First-principles data

[GGA-PBE] FePd (Pm-3m) (remark: not the ground state): magnetic moment per atom = 1.69 Bohr magnetons per atom; vs experimental value: FePd (disordered fcc, Fm-3m): saturation moment per atom = 1.5 μB (298 K, atomically disordered)
[GGA-PBEsol] PrLuAgZn (P4mm), cell parameters taken from PrScAgZn (remark: doubtful): magnetic moment per atom = 0.63 Bohr magnetons per atom
[GGA-PBE] V2Te3 (R-3), (0001) in-plane biaxial strain of +2%, no out-of-plane cell relaxation: magnetic moment per atom = 0.81 Bohr magnetons per atom
[GGA-PBE] Y2CrB6C4 (Pbam): magnetic moment per atom = 0.00 Bohr magnetons per atom